GAM run on BaLuAgSe₃ [Cmcm, #63] finished: energy of formation = -1.14 eV per atom
r2SCAN+rVV10 run on Au₂SiS₃ [Cc, #9] finished: energy of formation = -0.34 eV per atom
WC run on PbLaKSeTe₂ [Cmcm, #63] (remark: doubtful: it includes the strain energy of another functional's geometry) finished: energy of formation = -1.05 eV per atom
PET-OMAD-S+D3(BJ) (machine-learned potential) run on Ba₃Mg₂As₄ [C2/m, #12] finished: energy of formation = -1.00 eV per atom
MS1 run on Sn₃Pb₅ [P4̄3m, #215] finished: energy of formation = 0.12 eV per atom
LDA run on PbGe₂SSe₂ [P3̄m1, #164] (remark: doubtful: it includes the strain energy of another functional's geometry) finished: energy of formation = -0.33 eV per atom
SevenNet-l3i5 (machine-learned potential) run on wolframite-type scandium niobate [P2/c, #13] finished: energy of formation = -3.01 eV per atom
optB88-vdW run on ordered Zr₀.₂₅Ti₀.₇₅C [Pmmm, #47] (remark: doubtful: it includes the strain energy of another functional's geometry) finished: energy of formation = -0.97 eV per atom
r2SCAN run on W₄VC₅ [P6̄m2, #187] finished: energy of formation = -0.23 eV per atom
r2SCAN run on LaAu2AgZn2 [P-3m1] finished: energy of formation = -0.52 eV per atom
r2SCAN run on ordered Cd₀.₂Hg₀.₈Se [I4̄, #82] finished: energy of formation = -0.35 eV per atom
r2SCAN run on SrPbHf2S6 [Imm2] finished: energy of formation = -1.70 eV per atom
PET-OMAD-S (machine-learned potential) run on In₅N₄As [I4̄m2, #119] finished: energy of formation = 0.04 eV per atom
PBEsol run on Ti₂WAl₃ [Cmmm, #65] finished: energy of formation = -0.30 eV per atom
rVV10 run on Sr₂N₂H [C2/c, #15] (remark: doubtful: it includes the strain energy of another functional's geometry) finished: energy of formation = -0.65 eV per atom
HSE06 run on In₄NPAs₂ [P4̄2m, #111] finished: energy of formation = -0.11 eV per atom